antifluorite rubidium telluride (Fm-3m) by an optimally tuned hybrid (PBE-based) => tuned percentage of short-range HF exchange 45.4 %, spread of the Wannier function used for tuning 3.23 Å²
Rb2O (Pnma) by an optimally tuned hybrid (PBE-based) => tuned percentage of short-range HF exchange 22.0 %, spread of the Wannier function used for tuning 1.75 Å²
chalcopyrite In0.5Al0.5As by an optimally tuned hybrid (PBE-based) => tuned percentage of short-range HF exchange 27.6 %, spread of the Wannier function used for tuning 3.68 Å²
stephanite (Ag5SbS4) by an optimally tuned hybrid (PBE-based) => tuned percentage of short-range HF exchange 22.6 %, spread of the Wannier function used for tuning 2.45 Å²
Bi2TlO4Br (P4/mmm) by an optimally tuned hybrid (PBE-based) => tuned percentage of short-range HF exchange 37.6 %, spread of the Wannier function used for tuning 2.18 Å²
CuYOSe (P4/nmm) by an optimally tuned hybrid (PBE-based) => tuned percentage of short-range HF exchange 28.4 %, spread of the Wannier function used for tuning 2.44 Å²
MgI2 (R-3m) by an optimally tuned hybrid (PBE-based) => tuned percentage of short-range HF exchange 46.1 %, spread of the Wannier function used for tuning 2.37 Å²
HgLaCsS3 (Cmcm) by an optimally tuned hybrid (PBE-based) => tuned percentage of short-range HF exchange 29.8 %, spread of the Wannier function used for tuning 2.49 Å²
CsH3F4 (R3c) by an optimally tuned hybrid (PBE-based) => tuned percentage of short-range HF exchange 45.1 %, spread of the Wannier function used for tuning 2.21 Å²
lutetium oxychloride (Pmmn) by an optimally tuned hybrid (PBE-based) => tuned percentage of short-range HF exchange 44.8 %, spread of the Wannier function used for tuning 1.37 Å²
LiInS2 (Cm) by an optimally tuned hybrid (PBE-based) => tuned percentage of short-range HF exchange 37.6 %, spread of the Wannier function used for tuning 1.96 Å²
InTeBr (P2_1/c) by an optimally tuned hybrid (PBE-based) => tuned percentage of short-range HF exchange 28.6 %, spread of the Wannier function used for tuning 6.20 Å²
AlBaH5 (Pna2_1) by an optimally tuned hybrid (PBE-based) => tuned percentage of short-range HF exchange 39.2 %, spread of the Wannier function used for tuning 3.42 Å²
BiCdO2Cl (P21/m) by an optimally tuned hybrid (PBE-based) => tuned percentage of short-range HF exchange 20.9 %, spread of the Wannier function used for tuning 1.57 Å²
tetragonal silver indium sulfide by an optimally tuned hybrid (PBE-based) => tuned percentage of short-range HF exchange 27.0 %, spread of the Wannier function used for tuning 2.15 Å²
cubic perovskite rubidium magnesium fluoride by an optimally tuned hybrid (PBE-based) => tuned percentage of short-range HF exchange 45.1 %, spread of the Wannier function used for tuning 0.87 Å²
double perovskite Ba2NaIO6 by an optimally tuned hybrid (PBE-based) => tuned percentage of short-range HF exchange 26.4 %, spread of the Wannier function used for tuning 1.58 Å²
Ba5(BO3)3Br (C2221) by an optimally tuned hybrid (PBE-based) => tuned percentage of short-range HF exchange 31.2 %, spread of the Wannier function used for tuning 2.62 Å²
LiK2Sb (Cmcm) by an optimally tuned hybrid (PBE-based) => tuned percentage of short-range HF exchange 42.5 %, spread of the Wannier function used for tuning 4.14 Å²
TiPbBa2O6 (Fm-3m) by an optimally tuned hybrid (PBE-based) => tuned percentage of short-range HF exchange 20.5 %, spread of the Wannier function used for tuning 1.39 Å²
MgBa2F6 (P-3m1) by an optimally tuned hybrid (PBE-based) => tuned percentage of short-range HF exchange 43.5 %, spread of the Wannier function used for tuning 0.74 Å²
Mg3ZnSe4 (I-42m) by an optimally tuned hybrid (PBE-based) => tuned percentage of short-range HF exchange 41.9 %, spread of the Wannier function used for tuning 2.26 Å²
NaCuTe (I4mm) by an optimally tuned hybrid (PBE-based) => tuned percentage of short-range HF exchange 34.1 %, spread of the Wannier function used for tuning 3.35 Å²
TlNa5S4 (Pmn2_1) by an optimally tuned hybrid (PBE-based) => tuned percentage of short-range HF exchange 32.0 %, spread of the Wannier function used for tuning 2.06 Å²